Simulation summary

Formula	Space group	Case	Method	Remark	Result
ScSbSeTe2	R3m	-	PBE+D3(BJ)	-	theoretical density 5.997 g/cc; mean nearest-neighbour (NN) spacing 2.861 Å; cell length a 4.056 Å; length of lattice vector c 29.20 Å; Sc-site bond length averaged over the 6 nearest neighbours 2.829 Å
W2O3Se3	Cmm2	at 2 GPa	PET-OMat-S+D3(BJ) (machine-learned potential)	-	atomic volume 23 Å³ per atom
Ga4SbAs2P	P-42m	+3% biaxial strain in the (001) plane, other dimensions held	GGA-PBE	-	mean nearest-neighbour (NN) spacing 2.528 Å; d_min(As–first shell) 2.559 Å; maximum distance from As to its first-shell neighbors 2.559 Å
CdV2O6	Fm-3m	-	DFT-LDA	doubtful: the gap is so narrow that the bands may be crossed or inverted	theoretical minimum direct band gap 0.027 eV